AgZrO(AsO4) (C2/c)
functional: r2SCAN meta-GGA
mean Bader charge (Ag): 0.72 e
mean Bader charge (Zr): 2.75 e
mean Bader charge (As): 2.87 e
mean Bader charge (O): -1.27 e